1. Ca2ScPd3As4 (space group P-4m2), neutral Pd vacancy (8-fold site), 40-atom cell, from the pure elements: HSE06 (remark: doubtful: it includes the strain energy of another functional's geometry) formation energy 1.8 eV
2. SrPtAs (space group P-6m2), (11-20) facet, film thickness 10.6 Å: r2SCAN avg. NN distance rNN 2.672 Å, distance between the top and bottom atomic planes of the slab 8.995 Å, shortest interatomic contact 2.398 Å